DFT results

| formula | theory | remark | result |
|---|---|---|---|
| the gas-phase abstraction TiBr4 + GeH3 → TiBr3 + GeH3Br | ωB97M-V//ωB97X-D3(BJ) | this method missed its lab check on transition metals' reaction enthalpies | reaction enthalpy at 298 K -73.5 kJ/mol; Gibbs energy of reaction at 100 °C and 1 bar -81.5 kJ/mol; Gibbs energy of reaction at 200 °C and 1 bar -83.8 kJ/mol; Gibbs energy of reaction at 300 °C and 1 bar -86.2 kJ/mol; Gibbs energy of reaction at 400 °C and 1 bar -88.5 kJ/mol |
| gas-phase ligand exchange V(N(CH3)2)4 + AlCl3 → V(N(CH3)2)3Cl + Al(N(CH3)2)Cl2 | PW6B95-D3(BJ)//ωB97X-D3(BJ) | not checked against measurements | reaction enthalpy at 298 K -31.4 kJ/mol |
| gas-phase silylation WH2Cp2 + SiHCl3 → WH(SiCl3)Cp2 + H2 | PW6B95-D3(BJ)//ωB97X-D3(BJ) | not checked against measurements | reaction enthalpy at 298 K -79.7 kJ/mol |
| the gas-phase ligand exchange MoOF4 + Al(N(CH3)2)3 → MoO(N(CH3)2)F3 + Al(N(CH3)2)2F | PW6B95-D3(BJ)//ωB97X-D3(BJ) | not checked against measurements | reaction enthalpy at 298 K -103.9 kJ/mol |